{"formula": "Bi₄As₂Se₃", "sg": "P-3m1", "case": "under uniaxial strain of +1.5% in the [1-100] direction", "xc": "r2SCAN+D3(BJ)", "energy relative to the unstrained cell [meV/atom]": 1.535, "uniaxial stress, positive in tension [GPa]": 1.192}
{"formula": "FeCoNi₆ intermetallic", "sg": "P4/mmm", "xc": "DFT-PBEsol", "lowest optical phonon at the zone centre (negative if imaginary) [cm⁻¹]": 151.1}
{"formula": "Sn₃GeO", "sg": "Cmcm", "xc": "DFT-PBEsol", "energy of formation [eV per atom]": -0.26}
{"formula": "hafnium titanium selenide Hf₃TiSe₈", "sg": "R-3m", "case": "fixed Hf₃TiS₈ cell", "xc": "rev-vdW-DF2", "bulk modulus [GPa]": 68}
{"formula": "MnRu₂Li intermetallic", "sg": "R-3m", "case": "P = 3 GPa", "xc": "PBEsol+DMFT", "largest lasting moment of a d shell in the paramagnet [μB]": 1.334, "largest instantaneous moment of a d shell [μB]": 2.378, "mass enhancement of the quasiparticles": 2.093}
{"formula": "CuSnBi", "sg": "I4mm", "xc": "r2SCAN+SOC", "density of states within about 0.2 eV of the Fermi level [states/eV per atom]": 0.369}
{"formula": "Pb₆SSe₄Te", "sg": "P3m1", "case": "(0001) plane strained biaxially by -1.2%", "xc": "N12", "calculated smallest direct gap [eV]": 0.449}
{"formula": "C₂H₆Zn", "sg": "P2₁/c", "case": "P = 1 GPa", "xc": "DD-r2SCANH", "calculated band gap [eV]": 7.03}
{"formula": "potassium lithium strontium phosphide K₂Li₂SrP₂", "sg": "R-3m", "xc": "MACE-MPA-0 (machine-learned potential)", "shear modulus (Hill average) [GPa]": 9.25, "Young's modulus (Hill average) [GPa]": 23.43, "elastic constant C11 [GPa]": 51.13, "elastic constant C12 [GPa]": 11.42, "elastic constant C13 [GPa]": 6.96, "elastic constant C33 [GPa]": 17.98}
{"formula": "ruthenium nitride Ru₂N", "sg": "I4₁/amd", "xc": "HISS", "calculated band gap [eV]": 0.00}
{"formula": "CSe2", "sg": "P42/mnm", "case": "at 3 GPa", "xc": "DFT-r2SCAN", "calculated band gap [eV]": 1.74}
{"formula": "Ni4In3", "sg": "I4/mmm", "xc": "MACE-MPA-0 (machine-learned potential)", "remark": "doubtful: it relaxed to a cell whose proportions differ from the given one's by over 8%", "lowest optical phonon at the zone centre (negative if imaginary) [cm⁻¹]": 49.60}
{"formula": "magnesium manganese fluoride MgMnF₆", "sg": "P312", "xc": "MACE-MPA-0 (machine-learned potential)", "remark": "without LO-TO splitting", "top optical phonon [cm⁻¹]": 548}
{"formula": "ZnCu₂SiS₂Se₂", "sg": "Fmm2", "case": "P = 8 GPa", "xc": "DFT-HSE06", "longest distance from Zn to its first shell of neighbours [Å]": 2.397, "change in volume [%]": -8.432}
{"formula": "Ta2Zn3Al3", "sg": "Pmmm", "xc": "DFT-HSE06", "remark": "doubtful: it includes the strain energy of another functional's geometry", "energy of formation [eV per atom]": -0.21}
{"formula": "tantalum niobium carbide TaNb₅C₆", "sg": "R32", "xc": "DFT-r2SCAN", "lattice constant a [Å]": 6.406, "lattice constant c [Å]": 13.32, "density [g/cm³]": 7.553, "mean distance to the nearest neighbour [Å]": 2.132, "shortest distance from C to its first shell of neighbours [Å]": 2.126, "longest distance from C to its first shell of neighbours [Å]": 2.226}
{"formula": "Ag4In3SbO4S4", "sg": "I4mm", "xc": "TM", "calculated band gap [eV]": 0.00}
{"formula": "YRh2P2", "sg": "P4/nmm", "xc": "DFT-r2SCAN", "energy of formation [eV per atom]": -1.19}
{"formula": "lead cadmium tin selenide Pb₂Cd₂SnSe₅", "sg": "R-3m", "case": "R-3m configuration, 0% heteroatomic pairs", "xc": "TASK", "calculated band gap [eV]": 1.07}
{"formula": "potassium cadmium silicide K₂CdSi", "sg": "Cmcm", "xc": "DFT-r2SCAN", "energy of formation [eV per atom]": -0.08}
{"formula": "Nb₂Ni intermetallic", "sg": "Cmmm", "case": "ordered, space group Amm2", "xc": "DFT-r2SCAN", "density of states within about 0.4 eV of the Fermi level [states/eV per atom]": 1.044, "energy relative to the Fmmm order [meV/atom]": 94.38}
{"formula": "carbon dioxide", "sg": "Cc", "xc": "DFT-HSE06", "calculated band gap [eV]": 9.50}
{"formula": "WCo₂ intermetallic", "sg": "C2/m", "case": "fixed TaCo₂ cell", "xc": "PET-OMat-S (machine-learned potential)", "shear modulus (Hill average) [GPa]": 88.07, "Young's modulus (Hill average) [GPa]": 231.6, "Poisson's ratio (Hill average)": 0.315, "longitudinal speed of sound in a polycrystal [km/s]": 5.004, "transverse speed of sound in a polycrystal [km/s]": 2.601, "elastic Debye temperature [K]": 370.2}
{"formula": "TaCr₈ intermetallic", "sg": "I4/mmm", "case": "+3.38% shear, axes [100] and [001]", "xc": "DFT-r2SCAN", "mean distance to the nearest neighbour [Å]": 2.388, "shortest distance from Ta to its first shell of neighbours [Å]": 2.551, "longest distance from Ta to its first shell of neighbours [Å]": 2.931}